DFT-PBEsol gives the band of the wag of SiH2 bonded to N and O (mixed with the C-C stretch of CH3 bonded to C; one mode per cell) at the reacting site after the step O-SiMe3* + SiH2(NEt2)2 → O-SiH2(NEt2)* + SiMe3(NEt2) (earlier: SiMe3(NMe2) binds at O-H and loses NMe2 as HNMe2) on (101) surface of α-cristobalite SiO₂ with 4.9 Q³ silanols/nm² (A_cell = 1.6 nm²) (remark: not checked against measurements; the product may have lower forms) an infrared intensity (per cell, field normal to the surface) of 3.8 km/mol.

DFT-PBEsol gives the band of the rock of NH2 bonded to Si (mixed with the Si-N stretch of NH2 bonded to Si; the lower in wavenumber of 2 such; 3 modes per cell) at the reacting site before the step N-H* + SiMe3(NMe2) → N-SiMe3* + HNMe2 on a-Si₃N₄ with 4.3 NH₂ sites/nm² and 4.3 NH sites/nm² (A_cell = 1.2 nm²) (remark: not checked against measurements; one small patch, and a learned potential made the glass; rough, from few k-points) an infrared intensity (per cell, summed over both in-plane directions) of 600 km/mol.

rev-vdW-DF2 predicts that the band of the C-H stretch of CH bonded to two C and Pt (3 modes per cell) at the reacting site after the step Pt(MeCp)Me3 → C9H15Pt* + H* (Pt(MeCp)Me3 dissociates at a C-H bond of the ring's methyl) on Ir(111) with fcc-site O at one-quarter-monolayer coverage in a (2×2) arrangement (A_cell = 1.0 nm²) (remark: not checked against measurements; the product may have lower forms) has an infrared intensity (per cell, field normal to the surface) of 0.3 km/mol.

DFT-PBEsol gives the band of the Ge-S stretch of SH bonded to Ge and Hf (one mode per cell) at the reacting site after the step S-H* + HfCl4 → S-HfCl3* + HCl on 2×1-reconstructed (100) face of germanium with each row consisting of identically oriented SH–Ge–Ge–H dimers (A_cell = 1.3 nm²) (remark: not checked against measurements; the product may have lower forms) an infrared intensity (per cell, field normal to the surface) of 0.5 km/mol.